DFT results

Task: estimate the r2SCAN+rVV10 result for an isolated Y adatom on clean β-Si$_{3}$N$_{4}$(0001) (remark: the adatom is metastable, as it's lower once it enters or rearranges the surface; the surface is metastable, as it has a lower form).
Answer: shortest distance to an N atom at the most stable adsorption site 2.28 Å, vertical distance above the outermost atom of the clean surface, at the minimum-energy site 0.70 Å, Bader charge in the most favourable adsorption site 1.98 e and adatom spin moment magnitude (Hirshfeld) at the preferred adsorption site 0.16 μ_B